Computed values

We ran r2SCAN + SOC on valence-band holes in TeO$_{3}$ (space group Pnna, no. 52) and found that its S (600 K, doping 1e+18 cm⁻³) is 754 μV/K, its S (600 K, doping 1e+19 cm⁻³) is 556 μV/K, its S (600 K, doping 1e+20 cm⁻³) is 359 μV/K and its S (600 K, doping 1e+21 cm⁻³) is 174 μV/K.
We ran r2SCAN + SOC on electrons in NdScO3 (space group Pnma) and found that its S (600 K, doping 1e+18 cm⁻³) is -752 μV/K, its S (600 K, doping 1e+19 cm⁻³) is -553 μV/K, its S (600 K, doping 1e+20 cm⁻³) is -357 μV/K and its S (600 K, doping 1e+21 cm⁻³) is -176 μV/K.